Task: estimate the GGA-PBEsol result for a La dopant on an Y site (LaY) in YZnIn2 intermetallic (space group P4/mmm, no. 123) (1 in 8).
Answer: substitution energy E_sub 0.28 eV

Q: What does HSE give for an In dopant on a Hg site (InHg) in Hg2Cd3S3Se2 (space group C2, no. 5) (1 in 6) (remark: doubtful: it includes the strain energy of another functional's geometry)?
A: The substitution energy E_sub is -0.21 eV.

Q: What does SOGGA give for a Tl dopant on an In site (TlIn) (site 2 of 3) in Pt3In2 intermetallic (space group P63/mmc, no. 194) (1 in 16) (remark: doubtful: it includes the strain energy of another functional's geometry)?
A: The substitution energy E_sub is 0.94 eV.

Task: estimate the r²SCAN result for H substituting for O (site 1 of 4) in SrAl4O7 (space group C2/c) (1 in 28).
Answer: substitution energy E_sub 7.68 eV